Calculated properties

When MnP-type tungsten monophosphide in Pnma is calculated with r²SCAN, the absorption cross section per unit volume of a small sphere in water from 400 to 700 nm is 11 μm²/μm³ and the absorption cross section per unit volume of a small sphere in water from 700 to 1350 nm is 4.3 μm²/μm³.
When Nb5 Ti1 in Cmmm is calculated with r²SCAN, the absorption cross section per unit volume of a small sphere in water from 400 to 700 nm is 14 μm²/μm³ and the absorption cross section per unit volume of a small sphere in water from 700 to 1350 nm is 3.8 μm²/μm³.
When Bi1 C2 Sc4 in R3̄m is calculated with r²SCAN, the absorption cross section per unit volume of a small sphere in water from 400 to 700 nm is 18 μm²/μm³ and the absorption cross section per unit volume of a small sphere in water from 700 to 1350 nm is 7.2 μm²/μm³.
When P2 Sn2 Sr1 in R3̄m is calculated with r2SCAN+rVV10, the absorption cross section per unit volume of a small sphere in water from 400 to 700 nm is 6.3 μm²/μm³ and the absorption cross section per unit volume of a small sphere in water from 700 to 1350 nm is 2.2 μm²/μm³.
When Ba2 La1 O6 Rh1 in Fm3̄m is calculated with r²SCAN, the absorption cross section per unit volume of a small sphere in water from 400 to 700 nm is 8.3 μm²/μm³ and the absorption cross section per unit volume of a small sphere in water from 700 to 1350 nm is 2.1 μm²/μm³.
When Ge3 Nd1 V1 in P6₃/mmc is calculated with r²SCAN, the absorption cross section per unit volume of a small sphere in water from 400 to 700 nm is 8.0 μm²/μm³ and the absorption cross section per unit volume of a small sphere in water from 700 to 1350 nm is 2.4 μm²/μm³.
We ran r²SCAN on Ru2 Ta2 Y1 in I4/mmm and found that its absorption cross section per unit volume of a small sphere in water from 400 to 700 nm is 12 μm²/μm³ and its absorption cross section per unit volume of a small sphere in water from 700 to 1350 nm is 6.3 μm²/μm³.
When Al1 Cu3 in Pm3̄n is calculated with r²SCAN, the absorption cross section per unit volume of a small sphere in water from 400 to 700 nm is 11 μm²/μm³ and the absorption cross section per unit volume of a small sphere in water from 700 to 1350 nm is 6.0 μm²/μm³.
When Al4 Ge1 La2 Pt3 in P4̄m2 is calculated with r²SCAN, the absorption cross section per unit volume of a small sphere in water from 400 to 700 nm is 20 μm²/μm³ and the absorption cross section per unit volume of a small sphere in water from 700 to 1350 nm is 5.4 μm²/μm³.
We ran r²SCAN on Ge1 La1 Pd1 in I4₁md and found that its absorption cross section per unit volume of a small sphere in water from 400 to 700 nm is 21 μm²/μm³ and its absorption cross section per unit volume of a small sphere in water from 700 to 1350 nm is 6.0 μm²/μm³.
When B2 Mo3 in P4/mbm is calculated with r²SCAN, the absorption cross section per unit volume of a small sphere in water from 400 to 700 nm is 13 μm²/μm³ and the absorption cross section per unit volume of a small sphere in water from 700 to 1350 nm is 3.3 μm²/μm³.
We ran r²SCAN on Hf6 In1 N1 in R3̄ and found that its absorption cross section per unit volume of a small sphere in water from 400 to 700 nm is 15 μm²/μm³ and its absorption cross section per unit volume of a small sphere in water from 700 to 1350 nm is 5.0 μm²/μm³.
We ran r²SCAN on Ba1 F2 Sr1 in R3̄m and found that its absorption cross section per unit volume of a small sphere in water from 400 to 700 nm is 34 μm²/μm³ and its absorption cross section per unit volume of a small sphere in water from 700 to 1350 nm is 26 μm²/μm³.
We ran r²SCAN on C2 N3 Ti8 in C2/m and found that its absorption cross section per unit volume of a small sphere in water from 400 to 700 nm is 16 μm²/μm³ and its absorption cross section per unit volume of a small sphere in water from 700 to 1350 nm is 5.4 μm²/μm³.
We ran r²SCAN on Mg8NiZn2 in C2/m and found that its absorption cross section per unit volume of a small sphere in water from 400 to 700 nm is 8.8 μm²/μm³ and its absorption cross section per unit volume of a small sphere in water from 700 to 1350 nm is 2.9 μm²/μm³.
When Al1 Mg1 Pd1 in Imma is calculated with r²SCAN, the absorption cross section per unit volume of a small sphere in water from 400 to 700 nm is 17 μm²/μm³ and the absorption cross section per unit volume of a small sphere in water from 700 to 1350 nm is 4.9 μm²/μm³.